SnSi3 [R-3m], (0001) biaxial strain, ε = -1.5% by CHGNet 0.3.0 (machine-learned potential) -> lowest optical phonon at the zone centre (negative if imaginary) -27.72 cm⁻¹
CaMg6Sc [P-6m2] by PET-OMat-S (machine-learned potential) -> formation energy -0.03 eV/atom
MgZr3Au2NiAl2 [Amm2], on the lattice of MgZr3Ir2NiAl2 by r²SCAN -> theoretical band gap 0.00 eV
In3B4P4As3 [R3m] by HSE -> density of states within about 0.4 eV of the Fermi level 0.208 states/eV per atom